When a surface Ge atom (bonded to 3 Ge, and to Zr of the adsorbate; 0.2 Å above the adsorbate-free surface's top heavy atom) beside the adsorbed product of the step Ge-H* + Zr(NMe2)4 → Ge-Zr(NMe2)3* + HNMe2 on Ge(100)-(2×1):H with H–Ge–Ge–H dimers (coverage 0.78 per nm²) is calculated with HSE06 ΔSCF on r²SCAN+rVV10 geometries (remark: its lab check passed, but had no case like this; a 3p hole stands in for the 3d one; the product may have lower forms), the E_B(Ge 3d5/2) (adsorbate-free surface E_vac = 0, calibrated to one experimental line) is 33.37 eV and the XPS chemical shift of Ge 3d5/2 from the substrate component is -0.34 eV.